Simulation summary

Q: What does optB88-vdW give for Mg₃Pd₂Ag₃ in P6̄2m, no. 189?
A: The D(E) averaged from about 0.4 eV below to about 0.4 eV above EF is 0.320 states/eV per atom.

Q: What does r²SCAN+rVV10 give for oxygen-site arsenic (AsO) (4-fold site) in Ba₂LaTaO₆ in C2/m, no. 12 (1-in-24 replacement)?
A: The theoretical energy separation between the highest filled and lowest empty states is 1.177 eV.

Q: What does r²SCAN+rVV10 give for a neutral lithium interstitial defect (Liᵢ) in RbCl₂F in P4/mmm, no. 123 (cell size N_atoms = 32)?
A: The net magnetic moment of the simulation cell (spin only) is 1 μB and the highest spin magnetic moment among all atomic sites is 0.410 μB.

Task: estimate the HSE result for LaZn₃Si in Fmm2, no. 42.
Answer: θD from the mean sound velocity 387.1 K

Task: estimate the TASK result for a sheet of Zr3S3Se2Te in Cm (2 layers) (remark: doubtful).
Answer: valence band maximum below the vacuum level 5.3 eV

Task: estimate the HSE result for the (100) surface of KCO2H in Cmcm (11.7 Å film).
Answer: valence band maximum below the vacuum level 7.9 eV

Q: What does DFT-LDA give for Mn₃PtS₈ in R3̄m, no. 166?
A: The net magnetization is 0.7 μB per atom.

Q: What does r²SCAN+rVV10 give for S substituting for O (site 4 of 4) in Ba2V5O9 in P4/mmm (1 in 18)?
A: The substitution energy is 4.7 eV.

Q: What does BEEF-vdW give for TaMoRu₅Co in I4mm, no. 107?
A: The D(E) averaged from about 0.4 eV below to about 0.4 eV above EF is 1.049 states/eV per atom.

Task: estimate the TASK result for CaBe₂N₂(100) surface in I4/mcm, no. 140 (t_film = 5.5 Å).
Answer: valence band maximum below the vacuum level 4.6 eV

Q: What does r²SCAN give for fluorine-site chlorine (ClF) (site 4 of 4) in Sr₄Zn₃F₁₄ in P6̄2m, no. 189 (1-in-28 replacement)?
A: The a is 6.837 Å, the lattice parameter c is 7.153 Å, the mean distance between the dopant and its 3 nearest neighbours is 2.267 Å and the volume change per atom is 2.734 %.

Task: estimate the EV93 result for Ba5Bi3O in Fmmm.
Answer: theoretical energy separation between the highest filled and lowest empty states 0.112 eV